PBEsol run on Mg4Nb2O9 [P321, no. 150], P321 ordering, 8% unlike pairs finished: total energy with respect to the P-3c1-ordered phase = 126.7 meV per atom